Calculated properties

Crystal  Case  Method  Remark  Length of the shortest adsorbate-to-surface S-Ga bond [angstrom]  Shortest H-bond distance r(H···O), adsorbate S-H donor [angstrom]  Largest change in S-H bond length on adsorption [angstrom]
clean beta-phase Ga2O3(010) substrate after H2S adsorption  not dissociated, surface concentration 0.73E14 cm-2  r2SCAN+rVV10  the surface is metastable, as it has a lower form; at best metastable, as a reacted form is lower in r2SCAN+rVV10  2.44  1.76  0.046